Computed values

| compound | symmetry | case | theory | remark | calculated band gap [eV] |
|---|---|---|---|---|---|
| BiLaPb$_{2}$O$_{6}$ | C2/m, #12 | using the Ba$_{2}$LaBiO$_{6}$ cell parameters | HSE06 | - | 2.4 |
| CrCdTlI$_{6}$ | P312, #149 | - | PBEsol+DMFT | - | 1.2 |
| AgIn3As2Te2 | P-4m2 | - | LDA | - | 0.0 |
| In$_{2}$Ag$_{2}$MgSr | P-3m1, #164 | +1% (0001) biaxial strain | HSE06 | - | 0.0 |
| C8H6N2O2S4 | P-1 | - | HISS | - | 2.3 |
| SnMnTl$_{4}$F$_{12}$ | R-3m, #166 | at a pressure of 4 GPa | PBEsol | - | 1.7 |
| CuGe$_{2}$As$_{3}$ | Cc, #9 | at a pressure of 2 GPa | PBEsol+D3 | - | 0.0 |
| Co$_{9}$TaHf$_{2}$ | R-3m, #166 | +1.5% (0001) biaxial strain | r2SCAN | - | 0.0 |
| ScSiSe$_{3}$ | P-31m, #162 | using the ScSiTe$_{3}$ cell parameters | HSE06+D3 | - | 2.2 |
| LuMn2Sn2 | I4/mmm | -4.5% biaxial strain in the (100) plane, other dimensions held | PBEsol | not the ground state | 0.0 |
| SbPOCl$_{8}$ | Pnma, #62 | at a pressure of 1 GPa | N12-SX | - | 3.3 |
| ordered Hf$_{3}$Zr$_{0.5}$Ti$_{0.5}$N | P4/mmm, #123 | - | HSE06 | - | 0.0 |